Calculated properties

compound; symmetry; case; functional; result
Sc2Hf2BiSb; I4mm, no. 107; -; HSE06 hybrid DFT; calculated band gap Eg 0.00 eV
Hf3AgCu2; P4/mmm; -; r2SCAN+SOC; formation energy -0.01 eV per atom
Ba3SnO4; I4/mmm; -; GAM; atomic volume 21.3 A^3/atom
CoPd5; P-62m, no. 189; +0.75% biaxial strain in the (10-10) plane; MS-B86bl; "N(E) within ~0.2 eV of EF 1.310 states/eV per atom; spin polarisation in the vicinity of the Fermi level -74.70 %; maximum spin magnetic moment on a single atom 2.329 Bohr magnetons"